crystal & theory & remark & thermochemical threshold Eth(0 K) [eV] \\
\hline
dissociative ionization of gaseous SiFBr₂I into SiFBr₂ + I⁺ + 2 e⁻ by electron impact & PBE0-D3(BJ)//ωB97X-D3(BJ) & not checked against measurements & 13.43 \\
gas-phase ion-pair formation e⁻ + WO2(NEtMe)2 → WO2(NEtMe)⁻ + NEtMe⁺ (rearranged) + e⁻ & r2SCAN-D4//ωB97X-D3(BJ) & not checked against measurements & 7.50 \\